Computed values

YGaH6 in No. 166, (0001) plane strained biaxially by +1% by r2SCAN meta-GGA (remark: without LO-TO splitting) => highest phonon wavenumber at q = 0 (without LO–TO splitting) 1631 1/cm